DFT results

## CrGe2O8V (Imm2)
LDA results
density of states N(E) averaged over approximately E_F ± 0.4 eV: 0.260 states/eV per atom
near-E_F spin polarization: 94.76 %
highest spin magnetic moment among all atomic sites: 2.203 μB

## Ga3NiRh2 (P4/mmm), Zn_Ga (14-fold site), 1-in-12 replacement
OFR2 results
density of states N(E) averaged over approximately E_F ± 0.4 eV: 0.433 states/eV per atom

## AlAuSc (P-62c), Ag_Au (next to 6 Al and 3 Sc), 1-in-12 replacement
HSE06 results
remark: doubtful: the cells may differ in a second way, such as a distortion that only some of them made, so their differences needn't come from the stated change
density of states N(E) averaged over approximately E_F ± 0.4 eV: 0.213 states/eV per atom

## A15 V3Pd (Pm-3n), Si substituting for Pd, 25% Si
r2SCAN results
density of states N(E) averaged over approximately E_F ± 0.4 eV: 0.926 states/eV per atom

## Al3IrY2 (P63/mmc), Ca_Y, 1-in-12 replacement
LDA results
density of states N(E) averaged over approximately E_F ± 0.4 eV: 0.563 states/eV per atom

## AgCd (Pm-3m), Li_Ag, Li doping level: 6.25%
r2SCAN results
density of states N(E) averaged over approximately E_F ± 0.4 eV: 0.250 states/eV per atom

## half-Heusler RuSbZr, Pb_Sb, 1-in-8 replacement
HISS results
density of states N(E) averaged over approximately E_F ± 0.4 eV: 0.861 states/eV per atom

## B2NP (R3m), B_P^{0} (site 2 of 2), cell size N_atoms = 32
PBEsol results
density of states N(E) averaged over approximately E_F ± 0.4 eV: 0.074 states/eV per atom

## NiCo2O4 (nickel cobaltite) (I41/amd), Vac_O^{0}, cell size N_atoms = 28
r2SCAN results
density of states N(E) averaged over approximately E_F ± 0.4 eV: 0.087 states/eV per atom
near-E_F spin polarization: -75.93 %
total spin moment m_s of the cell: 8 μB
highest spin magnetic moment among all atomic sites: 1.579 μB

## CuGaPt2 (P4/mmm)
PBEsol results
density of states N(E) averaged over approximately E_F ± 0.4 eV: 0.234 states/eV per atom

## Al8CuNi4Rh (Cmmm)
PBEsol results
density of states N(E) averaged over approximately E_F ± 0.4 eV: 0.706 states/eV per atom
G_H: 52.10 GPa
Young's modulus E in the Hill approximation: 136.1 GPa
highest Gamma-point phonon wavenumber of the calculated cell: 362.2 1/cm
Ni2CuAl4–Ni2RhAl4 mixing energy (I4/mmm endmembers as reference): 16.38 meV per atom
isotropic Poisson ratio (VRH): 0.306

## AgBa2Zn3 (Fmmm)
LDA results
density of states N(E) averaged over approximately E_F ± 0.4 eV: 0.633 states/eV per atom